* LaIrCN (P4/nmm, #129): r2SCAN mean Bader effective charge QB of La 1.69 e, mean Bader effective charge QB of Ir -0.12 e, mean Bader effective charge QB of C 0.02 e, mean Bader effective charge QB of N -1.59 e
* Zr₂RuPt₅ (Pbam, #55): r2SCAN mean Bader effective charge QB of Zr 1.89 e, mean Bader effective charge QB of Ru -0.22 e, mean Bader effective charge QB of Pt -0.71 e
* La₂AgBi₄ (P-4m2, #115): r2SCAN+rVV10 mean Bader effective charge QB of La 1.48 e, mean Bader effective charge QB of Ag -0.48 e, mean Bader effective charge QB of Bi -0.62 e
* CsCaScF6 (Imma): r2SCAN mean Bader effective charge QB of Cs 0.95 e, mean Bader effective charge QB of Ca 1.68 e, mean Bader effective charge QB of Sc 2.25 e, mean Bader effective charge QB of F -0.81 e
* NiCu₂P (R3m, #160): r2SCAN mean Bader effective charge QB of Ni -0.01 e, mean Bader effective charge QB of Cu 0.26 e, mean Bader effective charge QB of P -0.51 e
* RbCaHgCl₅ (C2/c, #15): r2SCAN+rVV10 mean Bader effective charge QB of Rb 0.88 e, mean Bader effective charge QB of Ca 1.60 e, mean Bader effective charge QB of Hg 0.90 e, mean Bader effective charge QB of Cl -0.68 e
* TiPd₃Sn (Cmcm, #63): r2SCAN mean Bader effective charge QB of Ti 1.51 e, mean Bader effective charge QB of Pd -0.69 e, mean Bader effective charge QB of Sn 0.55 e
* VFe2AlB4 (Pmmm): r2SCAN mean Bader effective charge QB of V 1.33 e, mean Bader effective charge QB of Fe -0.08 e, mean Bader effective charge QB of Al 1.87 e, mean Bader effective charge QB of B -0.76 e
* Nd3Rh4Sn13 (Pm-3n): r2SCAN mean Bader effective charge QB of Nd 1.50 e, mean Bader effective charge QB of Rh -1.03 e, mean Bader effective charge QB of Sn -0.03 e
* RbLiBrCl (Cmcm): r2SCAN+rVV10 mean Bader effective charge QB of Rb 0.85 e, mean Bader effective charge QB of Li 0.90 e, mean Bader effective charge QB of Br -0.87 e, mean Bader effective charge QB of Cl -0.88 e
* KAuZrTe₂Se (P2₁/m, #11): r2SCAN+rVV10 mean Bader effective charge QB of K 0.80 e, mean Bader effective charge QB of Au -0.30 e, mean Bader effective charge QB of Zr 1.88 e, mean Bader effective charge QB of Te -0.74 e, mean Bader effective charge QB of Se -0.91 e
* TmPdGa₂ (Cmcm, #63): r2SCAN mean Bader effective charge QB of Tm 1.61 e, mean Bader effective charge QB of Pd -1.18 e, mean Bader effective charge QB of Ga -0.22 e
* ZrTa₆Sn₆ (P6/mmm, #191): r2SCAN mean Bader effective charge QB of Zr 1.41 e, mean Bader effective charge QB of Ta 0.45 e, mean Bader effective charge QB of Sn -0.68 e
* Ag₄AuSn (Amm2, #38): r2SCAN mean Bader effective charge QB of Ag 0.03 e, mean Bader effective charge QB of Au -0.33 e, mean Bader effective charge QB of Sn 0.22 e
* LiPb2GaBr6 (R3): r2SCAN+rVV10 mean Bader effective charge QB of Li 0.91 e, mean Bader effective charge QB of Pb 1.22 e, mean Bader effective charge QB of Ga 0.66 e, mean Bader effective charge QB of Br -0.67 e
* Nb₄Mn₂Si₅ (Ibam, #72): r2SCAN mean Bader effective charge QB of Nb 0.89 e, mean Bader effective charge QB of Mn 0.30 e, mean Bader effective charge QB of Si -0.83 e
* La₂NiPt₃Ga₄ (P-4m2, #115): r2SCAN mean Bader effective charge QB of La 1.65 e, mean Bader effective charge QB of Ni -0.36 e, mean Bader effective charge QB of Pt -1.44 e, mean Bader effective charge QB of Ga 0.34 e
* La₃Mg₄In₄ (Immm, #71): r2SCAN mean Bader effective charge QB of La 1.32 e, mean Bader effective charge QB of Mg 1.33 e, mean Bader effective charge QB of In -2.31 e
* ThPdAl (P-62m): r2SCAN mean Bader effective charge QB of Th 1.57 e, mean Bader effective charge QB of Pd -2.08 e, mean Bader effective charge QB of Al 0.51 e
* Ca₂VWO₆ (I4/m, #87): r2SCAN+U mean Bader effective charge QB of Ca 1.62 e, mean Bader effective charge QB of V 1.98 e, mean Bader effective charge QB of W 2.83 e, mean Bader effective charge QB of O -1.34 e
* MgPtGe₂ (Cmcm, #63): r2SCAN mean Bader effective charge QB of Mg 1.62 e, mean Bader effective charge QB of Pt -1.59 e, mean Bader effective charge QB of Ge -0.01 e
* AuInGa₂ (P2₁/m, #11): r2SCAN mean Bader effective charge QB of Au -1.02 e, mean Bader effective charge QB of In 0.53 e, mean Bader effective charge QB of Ga 0.24 e
* Ba₂Ti₆O₁₁N₂ (Cm, #8): r2SCAN mean Bader effective charge QB of Ba 1.62 e, mean Bader effective charge QB of Ti 2.25 e, mean Bader effective charge QB of O -1.26 e, mean Bader effective charge QB of N -1.47 e
* Cs₃MnF₇ (P4/mbm, #127): r2SCAN+U mean Bader effective charge QB of Cs 0.93 e, mean Bader effective charge QB of Mn 2.26 e, mean Bader effective charge QB of F -0.72 e